Computed values

Cu2SiTe3 (Cc), (010) surface, 18.7 Å film
functional: mBEEF
remark: doubtful
work function: 5.10 eV

güggenite (MgCu2O3), C replacing O (5-fold site), doped with 8.33% carbon
functional: HSE06
remark: doubtful: the average over energy may be far from the value at the Fermi level itself, and can even change the other way
density of states within about 0.4 eV of the Fermi level: 0.139 states/eV per atom

Sr4IrO6 (R-3c, no. 167)
functional: PBEsol
magnetic moment: 0.09 μB per atom

La2BiTe (I41/amd), (001) surface, 9.7 Å film
functional: LDA
remark: doubtful
density of states within about 0.2 eV of the Fermi level: 0.464 states/eV per atom

K3Ag5F8 (Amm2, no. 38)
functional: r2SCAN
remark: doubtful: the cell and its end members may not have kept one structure
energy of mixing from AgF and KF in the P63/mmc structure: 35.57 meV/atom

Ti3NbFe2 (110) (P4/mmm, no. 123), film thickness 10.4 Å
functional: r2SCAN
density of states within about 0.2 eV of the Fermi level: 0.732 states/eV per atom

chalcopyrite cadmium germanium diarsenide (I-42d, no. 122), neutral As on the Cd site, 32 atoms/cell
functional: r2SCAN
mean outward shift of the defect site's first shell of neighbours: -0.034 Å
largest shift of a host atom: 0.051 Å

La3Bi2Te (001) (Immm, no. 71), film thickness 13.8 Å
functional: PBEsol
density of states within about 0.2 eV of the Fermi level: 0.569 states/eV per atom

NiAu4Cu2 (I4/mmm, no. 139), neutral vacancy on the Ni sublattice, 28-atom simulation cell, with respect to the elemental phases
functional: OFR2
remark: doubtful: it includes the strain energy of another functional's geometry
formation energy: 0.56 eV

TaRh4Al5 (P4/mmm, no. 123)
functional: MACE-MPA-0 (machine-learned potential)
remark: without LO-TO splitting
highest zone-center phonon: 365 cm⁻¹

BaHgAsF (100) (P4/nmm, no. 129), film thickness 6.7 Å
functional: r2SCAN
mean distance to the nearest neighbour: 2.620 Å
distance between the film's outermost nuclei: 5.179 Å
shortest distance between two atoms: 2.557 Å

Ga7P4As2Sb (R3m, no. 160), Mg replacing Ga (site 3 of 7), 1 out of 21
functional: r2SCAN
calculated widest gap near the Fermi level: 0.384 eV
calculated gap between filled and empty levels: 0.000 eV

Mg2Au3Cu (010) (Cmmm, no. 65), film thickness 6.7 Å
functional: PBEsol
density of states within about 0.2 eV of the Fermi level: 0.382 states/eV per atom

Sr5Au2Ga (Fmmm, no. 69), neutral vacancy on the Ga sublattice, 32 atoms/cell
functional: HISS
density of states within about 0.4 eV of the Fermi level: 0.617 states/eV per atom

Ba2TlNbO6 (C2/m), P substituting for O (4-fold site), 1 in 24
functional: HSE06
calculated widest gap near the Fermi level: 1.688 eV
calculated gap between filled and empty levels: 1.688 eV
net spin moment of the cell: 1 μB
largest spin moment on one atom: 0.478 μB

Zr4SeS7 (R3m)
functional: PET-OMAD-S (machine-learned potential)
formation energy: -1.55 eV per atom

MgScZr2 (P4mm)
functional: HSE03
calculated band gap: 0.00 eV

K4CdBi2 (R-3m, no. 166)
functional: r²SCAN+SOC
remark: doubtful: it includes the strain energy of another functional's geometry
formation energy: -0.48 eV per atom

VWCo2Ge2 (Pmn2_1, no. 31)
functional: PBEsol
formation energy: -0.24 eV per atom

Ru5AuGa6 (001) (Immm, no. 71), film thickness 19.1 Å
functional: optB86b-vdW
density of states within about 0.2 eV of the Fermi level: 0.606 states/eV per atom

Y3RhGa3Si2 (P31m), neutral Ga-on-Y antisite, 27-atom cell, from the pure elements
functional: vdW-DF3-opt1
remark: doubtful: it includes the strain energy of another functional's geometry
formation energy: 2.47 eV

Nb14WPt (Cmmm)
functional: PBEsol
density of states within about 0.4 eV of the Fermi level: 1.004 states/eV per atom

Hf4SiN2 (Cmcm), In substituting for Si, 1 in 4
functional: r2SCAN
density of states within about 0.4 eV of the Fermi level: 0.364 states/eV per atom

Ra2YOsO6 (I4/mmm, no. 139), neutral vacancy on the Ra sublattice, 40-atom simulation cell, with respect to the elemental phases
functional: GAM
remark: not the ground state; doubtful: it includes the strain energy of another functional's geometry
formation energy: 4.49 eV